monoclinic Cd₂Ta₃O₈ (cadmium tantalum oxide) [C2/m, no. 12] | DFT-LDA | volume: 12.8 Å³ per atom
hexagonal STe [P6₃/mmc, no. 194] | PET-MAD-S 1.6 (machine-learned potential) (remark: doubtful: it relaxed to a cell whose proportions differ from the given one's by over 8%) | volume: 23.6 Å³ per atom